Calculated properties

With DFT-r2SCAN, we obtain for AlO(OH) (Cm) a calculated band gap of 4.1 eV.
Calculations on Mn4Y3CaSrNaK2O16 (P-1, triclinic) with DFT-HSE06 yield a calculated band gap of 2.7 eV.